PBEsol ΔSCF on r2SCAN+rVV10 geometries gives a surface In atom (bonded to 4 O, and to O of the adsorbate; 1.2 Å below the adsorbate-free surface's top heavy atom) beside intact adsorbed RuO4 on clean amorphous InGaZnO4 (coverage 0.86 per nm²) (remark: its lab check passed, but had no case like this; one small patch, and a learned potential made the glass; its calibration, in a metal, may not carry over) a binding energy E_b of the indium 3d5/2 level with respect to the vacuum level of the surface without adsorbates (calibrated to one measured line) of 450.41 eV. r2SCAN ΔSCF on r2SCAN+rVV10 geometries predicts that bare bixbyite In2O3(111) (remark: its calibration, in a metal, may not carry over) has an In 3d5/2 core-electron binding energy (CEBE) in the slab interior at ~4 Å depth, referred to vacuum and anchored to one measured line of 449.37 eV.